Calculated properties

| Formula | Functional | Remark | Result |
|---|---|---|---|
| Ni in place of one Ta atom 1.2 Å below the Si-terminated TaSi2(10-12) surface | RPBE on rescaled rev-vdW-DF2 geometries | the same calculation in rev-vdW-DF2 missed its lab check on pure metals | ΔE$_{subst}$ with ferromagnetic Ni(s) as source and Ta(s) as sink 0.84 eV; segregation energy relative to the equivalent site 4.2 Å below the surface (negative if this site is favored) -1.42 eV |
| gas-phase electron-impact dissociative ionization e + NbOCl$_2$ → NbCl$_2$⁺ + O + 2e | PBE0-D3(BJ)//ωB97X-D3(BJ) | not checked against measurements | reaction threshold energy from thermochemistry at 0 K 15.16 eV |